Simulation summary

Task: estimate the DFT (r2SCAN) result for SnSi₂Ge₂C (Pm, monoclinic) (m/n superlattice, m = 1, n = 1).
Answer: mean distance from Ge to its nearest neighbour 2.234 Å and mean distance from Si to its nearest neighbour 2.177 Å